Simulation summary

## Pt2Ni2GeSi in P4mm, neutral Ge-on-Ni antisite, 24-atom cell
HISS results
DOS within ~0.4 eV of EF: 0.281 states/eV per atom

## AuSn2Sb in R3m, (11-20) surface, 4.1 Å film
HSEsol results
DOS within ~0.2 eV of EF: 0.347 states/eV per atom